Ti4GaC2Se(11-20) surface in P-6m2, hexagonal, 7.8 Å thick layer
functional: rMS-RPBEl
vacuum work function: 3.25 eV

Ca2CuN2 in I4/mmm, tetragonal, substitutional cadmium on the copper site (Cd_Cu), 1 out of 9
functional: PBEsol
density of states within about 0.4 eV of the Fermi energy: 0.558 states/eV per atom

Sr4BiTe2Br(100) surface in I4/mmm, tetragonal, 9.9 Å thick layer
functional: HSE06
valence band maximum below the vacuum level: 3.82 eV

Ag2InBSe4 in I-4, tetragonal
functional: MS0
calculated largest gap near EF: 0.881 eV
calculated electronic gap between occupied and empty levels: 0.881 eV

MnCo5Ga4(110) surface in P4/mmm, tetragonal, 8.0 Å thick layer
functional: r2SCAN
remark: doubtful
magnetic moment per atom: 0.67 μB per atom

Ba2ZnGa3Al4 in P-4m2, tetragonal, neutral aluminum monovacancy (V_Al) (site 2 of 3), calculated in a cell of 30 atoms
functional: r²SCAN+SOC
density of states within about 0.4 eV of the Fermi energy: 0.299 states/eV per atom

In3Ga5Se6S2 in Pm, monoclinic, substitutional silicon on the gallium site (Si_Ga) (site 4 of 5), 1 out of 10
functional: LDA
remark: doubtful
total spin moment ms of the cell: 0.111 μ_B
highest spin moment of any atom: 0.041 μ_B

HgZn4STe4(100) surface in Imm2, orthorhombic, 8.5 Å thick layer
functional: r²SCAN+D3(BJ)
remark: doubtful: it includes the strain energy of another functional's geometry
specific surface energy: 0.41 J/m2

Y2PdAuAl4(010) surface in Amm2, orthorhombic, 4.3 Å thick layer
functional: PET-MAD-S 1.6 (machine-learned potential)
specific surface energy: 1.46 J/m2

Y5Rh2O12 in C2/m, monoclinic
functional: PBEsol
magnetic moment per atom: 0.15 μB per atom

FeNiCu2(110) surface in P4mm, tetragonal, 5.3 Å thick layer
functional: PBEsol
density of states within about 0.2 eV of the Fermi energy: 0.753 states/eV per atom
spin polarization around the Fermi energy: -45.39 %
highest spin moment of any atom: 2.889 μ_B

TaNbMoRh in F-43m, cubic, neutral rhodium monovacancy (V_Rh), 32-atom cell, chemical potentials of the pure elements
functional: HSE06
remark: doubtful: it includes the strain energy of another functional's geometry
defect formation energy: 2.96 eV